Computed values

B2GP-PLYP-D3(BJ)//ωB97X-D3(BJ) run on dissociative (e,2e) ionization of gas-phase Sc(SH)₂ to SH⁺ and neutral Sc(SH) (remark: not checked against measurements; a ground state's spin is unsure) finished: thermochemical threshold at 0 K = 14.13 eV
CCSD(T)//ωB97X-D3(BJ) run on gas-phase ion-pair formation e⁻ + SiEtF3 → SiEtF2⁺ + F⁻ + e⁻ (remark: not checked against measurements) finished: thermochemical threshold at 0 K = 11.25 eV
r²SCAN-D4//ωB97X-D3(BJ) run on the gas-phase dissociative electron attachment e⁻ + IrCp(OH2) → Ir(OH2)⁻ (as loosely held pieces) + Cp (remark: not checked against measurements; a ground state's spin is unsure) finished: thermochemical threshold at 0 K = 1.80 eV
ωB97M-V//ωB97X-D3(BJ) run on gas-phase dissociative ionization e⁻ + TeH(SMe) → Te(SMe)⁺ + H + 2 e⁻ (remark: not checked against measurements; a ground state's spin is unsure) finished: thermochemical threshold at 0 K = 10.75 eV